{"compound": "SnTaVS6", "space_group": "#162", "method": "LDA", "remark": "not the ground state; doubtful: it includes the strain energy of another functional's geometry", "energy relative to the P312 order [meV/atom]": 9.658}
{"compound": "ZrTiWTe6", "space_group": "#163", "method": "PET-MAD-S 1.6 (machine-learned potential)", "remark": "doubtful: it includes the strain energy of another functional's geometry", "energy relative to the P312 order [meV/atom]": -1.463}